Computed values

[PBEsol] Mg2CdHg3O6 (space group C2/m, monoclinic): lowest optical phonon at the zone centre (negative if imaginary) = 64.61 cm⁻¹
[rVV10] C2As2F12N2Te4 (space group P21/c), at 2 GPa: lowest optical phonon at the zone centre (negative if imaginary) = 21.89 cm⁻¹
[MACE-MPA-0 (machine-learned potential)] Mg2Hg3S2Te3 (space group R3m, rhombohedral): lowest optical phonon at the zone centre (negative if imaginary) = 16.99 cm⁻¹
[PET-OMat-S (machine-learned potential)] AuNiS2 (space group P2/c, monoclinic): lowest optical phonon at the zone centre (negative if imaginary) = 42.88 cm⁻¹
[SevenNet-0 (machine-learned potential)] RuCrP2 (space group Pmc21, orthorhombic): lowest optical phonon at the zone centre (negative if imaginary) = 90.90 cm⁻¹
[PET-OMat-S (machine-learned potential)] Hf2ZrPbO8 (space group P-42m): lowest optical phonon at the zone centre (negative if imaginary) = -101.7 cm⁻¹
[BLYP] RbCdCl2Br (space group P4/mmm, tetragonal): lowest optical phonon at the zone centre (negative if imaginary) = -33.18 cm⁻¹
[SevenNet-l3i5+D3(BJ) (machine-learned potential)] C4H12F2CuN20 (space group P4nc, tetragonal): lowest optical phonon at the zone centre (negative if imaginary) = -31.23 cm⁻¹
[MACE-MPA-0 (machine-learned potential)] Ni7Cu2 (space group C2/m): lowest optical phonon at the zone centre (negative if imaginary) = 156.2 cm⁻¹
[PBE0+SOC] Li2SiSO6 (space group R3, rhombohedral): lowest optical phonon at the zone centre (negative if imaginary) = 295.5 cm⁻¹
[r2SCAN] Hf3Ru4Zn (space group R-3m, rhombohedral): lowest optical phonon at the zone centre (negative if imaginary) = 96.79 cm⁻¹
[MACE-MPA-0 (machine-learned potential)] Ta2RhPt (space group Cmmm, orthorhombic): lowest optical phonon at the zone centre (negative if imaginary) = 63.75 cm⁻¹
[PET-OMAD-S (machine-learned potential)] InGa3PAs2Sb (space group P1): lowest optical phonon at the zone centre (negative if imaginary) = 60.21 cm⁻¹
[PBEsol] HfMoSi2C4 (space group P3m1, trigonal): lowest optical phonon at the zone centre (negative if imaginary) = 49.91 cm⁻¹
[MACE-MPA-0 (machine-learned potential)] Ba4PtOI2 (space group P2/m): lowest optical phonon at the zone centre (negative if imaginary) = -69.12 cm⁻¹
[PET-MAD-S 1.6 (machine-learned potential)] Sc6Zn5Si (space group Cmmm, orthorhombic): lowest optical phonon at the zone centre (negative if imaginary) = 63.99 cm⁻¹